r²SCAN predicts that In2Ga2P2SbAs (Pm) (Pm order with 62% unlike pairs) has a volume of 25.6 Å³ per atom.